DFT results

the hafnium iron boride Hf3FeB7 (Cmcm) was studied in r2SCAN meta-GGA, where its net moment equals 0.00 μB/atom.
Within r2SCAN+U+rVV10, the rubidium potassium chromium iodide Rb3K3CrI8 (C2/m) is found to have a net moment of 0.27 μB/atom.
Within r2SCAN+U, CuMnO3 (P-1) is found to have a net moment of 0.40 μB/atom.
GdCu2InO4 (P-3m1) was studied in r2SCAN meta-GGA, where its net moment equals 0.00 μB/atom.
Within r2SCAN meta-GGA, Cr3CP (Cmcm) is found to have a net moment of 0.00 μB/atom.
Within r2SCAN+U, Li2CrTc3O8 (R3m) is found to have a net moment of 0.36 μB/atom.
the manganese protactinium selenide Mn2PaSe6 (C2/m) was studied in r2SCAN+rVV10, where its net moment equals 0.78 μB/atom.
the calcium ruthenium chloride CaRuCl6 (C2/m) was studied in r2SCAN+rVV10, where its net moment equals 0.00 μB/atom.